Crystal; Case; Functional; Remark; Lower end of the estimated range of log10 of the TiN(100) versus SiO2 uptake-rate ratio at 150 °C; Lower end of the estimated range of log10 of the TiN(100) versus SiO2 uptake-rate ratio at 250 °C; Upper bound of the log10 uptake-rate ratio of TiN(100) to SiO2 at 150 °C; Upper bound of the log10 uptake-rate ratio of TiN(100) to SiO2 at 250 °C
uncovered TiN(100) compared with amorphous SiO2 having an OH density of 4.1 nm⁻²; "initial uptake of tricarbonyl(1,3-cyclohexadiene)ruthenium after the inhibitor (dimethylamino)trimethylsilane (100 Pa; a full layer wherever it stays), at 10 Pa precursor"; transition-state theory on optB88-vdW//r2SCAN+rVV10 (no better than guessing on published processes); "r2SCAN+rVV10 missed its lab check on sticking probabilities; first steps on ideal surfaces, not a film's selectivity; one patch of a glass that a learned potential made; the limits are for a further step that takes 1 s or no time; the slab has a lower form; this approach missed its lab check on selectivity; uptake on SiO2 is rough; uptake on TiN(100) may be too high"; 17.6; 13.9; 53.3; 44.0